Calculated properties

crystal & case & functional & remark & IR intensity per cell from the dynamic dipole normal to the surface [km/mol] \\
\hline
hydroxylated α-cristobalite SiO$_2$(101) (single silanols, 4.9 OH/nm²) & band of the O-C stretch of CH3 bonded to O (mixed with the Si-O stretch of O bonded to C and Si; 3 modes per cell) at the reacting site after the step O-H* + Si(nPr)(OMe)3 → O-Si(OMe)3* + C3H8, lateral cell size 1.6 nm² & PBEsol & not checked against measurements; the product may have lower forms & 200 \\